Computed values

- Au2AgZn4 [C2/m, #12]: DFT (PBEsol) mean atomic volume 16.2 Å³ per atom
- Cd2Hg2ZnSe4S [Cm, #8]: hybrid DFT (HSE06) mean atomic volume 27.2 Å³ per atom
- BaSr3Cu4O6 [P1, #1]: DFT (PBEsol) mean atomic volume 18.6 Å³ per atom
- Zn3Cd3SnGe5As12 [P1, #1]: DFT (PBEsol) mean atomic volume 24.1 Å³ per atom